DFT (PBEsol) predicts that VIrSi (F-43m) has a volume of 15.4 Å³ per atom.

DFT (PBEsol) predicts that Pb3F5I (Cmc2_1) has a hole mass (harmonic mean over directions) of 1.548 m_e.

DFT (PBE) predicts that ordered Ge1.5Si1.5N4 (Cc) (biaxially strained by +1% in the (100) plane) has an electron effective mass of 0.36 electron masses.

DFT (PBEsol) gives BaPbZr2O6 (I4mm) (biaxially strained by -1.6% in the (001) plane) a volume of 14.3 Å³ per atom.

MACE-MPA-0 (machine-learned potential) predicts that TiSnSe4 (I-4m2) has a lowest optical phonon at the zone centre (negative if imaginary) of -93.72 cm⁻¹.

DFT-LDA gives Hf3Si3N8 (P-6) a volume of 13.1 Å³ per atom.

DFT (PBE) gives Mg2AsBr (R3m) (at a pressure of 4 GPa) a lowest optical phonon at the zone centre (negative if imaginary) of 48.48 cm⁻¹.

PBE+D3(BJ) predicts that TaW2MoS8 (P3m1) (uniaxially strained by +3% along [1-100]) has a volume of 18.0 Å³ per atom.

optB88-vdW predicts that WMoTe4 (Pmn21) (-0.5% biaxial strain in the (001) plane) has a density of states within about 0.4 eV of the Fermi level of 0.315 states/eV per atom.

PET-OMat-S+D3(BJ) (machine-learned potential) gives ScGaIn2O6 (R3) ([11-20], [0001] shear strain component = +3.6%) an energy relative to the unstrained cell of 3.226 meV/atom and a shear stress of 2.341 GPa.

DFT-LDA gives a sheet of BiSbSe2Te a lowest optical phonon at the zone centre (negative if imaginary) of 48.92 cm⁻¹.

PBE+rVV10L predicts that TaCu (P4/mmm) has a density of states within about 0.2 eV of the Fermi level of 0.881 states/eV per atom, a shear modulus (Hill average) of 55.86 GPa, a Young's modulus (Hill average) of 152.0 GPa, an elastic constant C11 of 242.9 GPa, an elastic constant C12 of 164.3 GPa and an elastic constant C13 of 145.2 GPa.

MACE-MPA-0 (machine-learned potential) gives CaF2-type CoSi2 (biaxially strained by -0.8% in the (001) plane) (remark: without LO-TO splitting) a highest zone-center phonon of 323 cm⁻¹.

DFT (PBEsol) predicts that Ni5AuSn2 (Amm2) has a density of states within about 0.2 eV of the Fermi level of 0.592 states/eV per atom.

AM05 gives RuNbO4 (Cmmm) a magnetic moment of 0.14 μB per atom.

rev-vdW-DF2 gives PbSi4C2Ge3 (R3m) (biaxially strained by -1.2% in the (0001) plane) a density of states within about 0.2 eV of the Fermi level of 0.265 states/eV per atom, an energy relative to the unstrained cell of 3.103 meV/atom and a mean in-plane stress, positive in tension of -2.432 GPa.